orthorhombic Ag2SbSe3 (space group Pnma, orthorhombic), neutral vacancy on the Ag sublattice
functional: r²SCAN+rVV10
change in net magnetic moment per vacancy: 0.00 μB

Ca4GeN4 (space group P21/c), neutral N vacancy
functional: r²SCAN
change in net magnetic moment per vacancy: 1 μB

Li2Mn5Si5O16 (space group P1), neutral O vacancy
functional: r²SCAN+U
change in net magnetic moment per vacancy: 0.00 μB

spinel Na2WO4, neutral vacancy on the W sublattice
functional: r²SCAN
change in net magnetic moment per vacancy: 2 μB

tetragonal Ba3ZnON2 (space group P4/mmm, tetragonal), neutral vacancy on the N sublattice
functional: r²SCAN
change in net magnetic moment per vacancy: 0.00 μB

tetragonal ScHf4N4 (space group I4/m, tetragonal), neutral vacancy on the N sublattice
functional: r²SCAN
change in net magnetic moment per vacancy: 0.00 μB

cubic Sc6Rh7Al16 (space group Fm-3m, cubic), neutral vacancy on the Al sublattice
functional: r²SCAN
change in net magnetic moment per vacancy: 0.00 μB

monoclinic NdTh2Pd2Si4 (space group C2/m, monoclinic), neutral vacancy on the Th sublattice
functional: r²SCAN
remark: 4f moments left out
change in net magnetic moment per vacancy: 0.00 μB

orthorhombic GaAlAsP (space group I212121, orthorhombic), neutral vacancy on the Al sublattice
functional: r²SCAN
change in net magnetic moment per vacancy: 3 μB

orthorhombic Mn3Al2Ge (space group Cmmm, orthorhombic), neutral vacancy on the Mn sublattice
functional: r²SCAN
change in net magnetic moment per vacancy: 3.32 μB

CuP2 (space group P21/c), neutral Cu vacancy
functional: r²SCAN
change in net magnetic moment per vacancy: 0.00 μB

rhombohedral Ag3ScCl6 (space group R-3, rhombohedral), neutral vacancy on the Sc sublattice
functional: r²SCAN+rVV10
change in net magnetic moment per vacancy: 2.99 μB

calcite-type AlBO3, neutral vacancy on the O sublattice
functional: r²SCAN
change in net magnetic moment per vacancy: 0.00 μB

γ-TaON, neutral vacancy on the N sublattice
functional: r²SCAN
change in net magnetic moment per vacancy: 0.00 μB

cubic Cu6InO8 (space group Fm-3m, cubic), neutral vacancy on the O sublattice
functional: r²SCAN
change in net magnetic moment per vacancy: -1.33 μB

tetragonal Cd4BeS5 (space group I-4, tetragonal), neutral vacancy on the Cd sublattice
functional: r²SCAN+rVV10
change in net magnetic moment per vacancy: 0.00 μB

monoclinic PbCu2O2 (space group C2/c, monoclinic), neutral vacancy on the O sublattice
functional: r²SCAN
change in net magnetic moment per vacancy: 0.00 μB

Cu2ZnSiTeS3 (space group Cm), neutral Te vacancy
functional: HSE
change in net magnetic moment per vacancy: 0.00 μB

orthorhombic NdTa2N4 (space group Cmcm, orthorhombic), neutral vacancy on the N sublattice
functional: r²SCAN
remark: 4f moments left out
change in net magnetic moment per vacancy: 0.00 μB

trigonal InRu2O6 (space group P-3m1, trigonal), neutral vacancy on the O sublattice
functional: r²SCAN
change in net magnetic moment per vacancy: 0.00 μB

hexagonal Fe3GaSi2 (space group P6/mmm, hexagonal), neutral vacancy on the Fe sublattice
functional: r²SCAN
change in net magnetic moment per vacancy: 2.28 μB

Ga2AlN3 (space group Cmc21), neutral Al vacancy
functional: r²SCAN
change in net magnetic moment per vacancy: 3 μB

triclinic Li3Mn2(P2O7)2 (space group P1, triclinic), neutral vacancy on the O sublattice
functional: r²SCAN+U
change in net magnetic moment per vacancy: 0.00 μB

triclinic ZrTi2O6 (space group P1, triclinic), neutral vacancy on the Ti sublattice
functional: r²SCAN
change in net magnetic moment per vacancy: 2 μB